Simulation summary

| compound | space group | method | result |
|---|---|---|---|
| ReLiCl6 | C2/m | HSE06 | calculated least direct gap 1.01 eV |
| Tl3Y2BiSe6 | C2/m | HSE06 | calculated least direct gap 2.05 eV; calculated band gap with spin-orbit coupling 0.72 eV; calculated least direct gap with spin-orbit coupling 1.46 eV |